## GaSe3S3Br3 [P-1]
r2SCAN+D4 results
density: 3.50 g/cm³

## TiW2Al [Fm-3m]
DFT-PBE results
density: 11.70 g/cm³
energy above competing phases: 409 meV/atom
cohesive energy: 6.17 eV/atom
states at Fermi level: 1.69 per eV per atom

## Pd5In4 [I4/mmm]
DFT-r2SCAN results
density: 10.66 g/cm³
energy above competing phases: 31 meV/atom
cohesive energy: 3.90 eV/atom
states at Fermi level: 0.36 per eV per atom

## BaZnF4 [I41/a]
r2SCAN+rVV10 results
density: 4.72 g/cm³
energy above competing phases: 66 meV/atom
cohesive energy: 4.63 eV/atom

## LiBC [P63/mmc]
DFT-r2SCAN results
density: 2.17 g/cm³
energy above competing phases: -87 meV/atom
cohesive energy: 5.58 eV/atom

## NaScSnS4 [Pmma]
DFT-r2SCAN results
density: 3.17 g/cm³
cohesive energy: 4.23 eV/atom

## Ba2LuTaO6 [I4/mmm]
DFT-r2SCAN results
density: 8.17 g/cm³
energy above competing phases: 14 meV/atom
cohesive energy: 6.82 eV/atom

## AgGaB4S8 [P-4]
DFT-r2SCAN results
density: 3.51 g/cm³
energy above competing phases: 105 meV/atom
cohesive energy: 4.27 eV/atom

## Sr2NiIr3 [P63/mmc]
DFT-r2SCAN results
density: 12.02 g/cm³
cohesive energy: 5.15 eV/atom
states at Fermi level: 0.65 per eV per atom

## Sc2Fe3Rh [R-3m]
DFT-r2SCAN results
density: 6.53 g/cm³
cohesive energy: 4.98 eV/atom
states at Fermi level: 0.414 per eV per atom

## SrMgPF [P4/nmm]
r2SCAN+rVV10 results
density: 3.44 g/cm³
cohesive energy: 4.36 eV/atom

## LaPtI [P-3m1]
r2SCAN+rVV10 results
density: 7.88 g/cm³
energy above competing phases: -3 meV/atom
cohesive energy: 5.38 eV/atom

## KCo3CrS5 [R3m]
DFT-r2SCAN results
density: 3.76 g/cm³
energy above competing phases: 20 meV/atom
cohesive energy: 4.12 eV/atom

## LiCoFeF6 [P321]
r2SCAN+U results
density: 3.97 g/cm³
energy above competing phases: 11 meV/atom

## Hf2MoHg [Fm-3m], non-spin-polarized
DFT-r2SCAN results
density: 14.01 g/cm³
cohesive energy: 4.75 eV/atom
states at Fermi level: 0.624 per eV per atom

## Cs2Be2(SO4)3 [P1]
DFT-r2SCAN results
density: 3.15 g/cm³
cohesive energy: 4.72 eV/atom

## RbAlGe2O6 [P1]
r2SCAN+rVV10 results
density: 3.64 g/cm³
energy above competing phases: 63 meV/atom
cohesive energy: 5.24 eV/atom

## Th2Ta6O19 [P63/mcm]
DFT-r2SCAN results
density: 8.71 g/cm³
energy above competing phases: 33 meV/atom
cohesive energy: 7.52 eV/atom

## RbMn2N2 [I4/mmm]
DFT-r2SCAN results
density: 4.64 g/cm³
energy above competing phases: 31 meV/atom
cohesive energy: 3.80 eV/atom
states at Fermi level: 0.88 per eV per atom

## RbTmS2 [R-3m]
r2SCAN+rVV10 results
density: 5.07 g/cm³

## VMo2C2 [C2/m]
DFT-r2SCAN results
density: 7.98 g/cm³
energy above competing phases: 30 meV/atom
cohesive energy: 6.53 eV/atom
states at Fermi level: 0.48 per eV per atom

## Ca4Ga6O13 [I-43m]
DFT-r2SCAN results
density: 3.60 g/cm³
energy above competing phases: 60 meV/atom
cohesive energy: 5.18 eV/atom

## MnP2O6 [Ibam]
r2SCAN+rVV10 results
density: 2.77 g/cm³
cohesive energy: 5.35 eV/atom
experiment: MnP2O6 (amorphous): density = 2.92 g/cm³ (melt-quenched glass)

## TlOsF6 [R-3]
DFT-r2SCAN results
density: 6.66 g/cm³
energy above competing phases: -92 meV/atom
cohesive energy: 4.04 eV/atom